## monoclinic hafnia, barium–tungsten defect pair (Ba_{Hf}–W_{Hf}), charge +1, spin 1/2, about C1 symmetry, nucleus: Ba with 8 O at 2.41 to 3.27 Å, part of the defect, 4.43 Å from the atom with the most spin
HSE06 hybrid DFT results
remark: a lower, rearranged state exists; the isotropic part lacks core polarization
principal ¹³⁷Ba hyperfine value (smallest in size): 53.7 MHz
principal ¹³⁷Ba hyperfine value (middle in size): 54.1 MHz
principal ¹³⁷Ba hyperfine value (largest in size): 132 MHz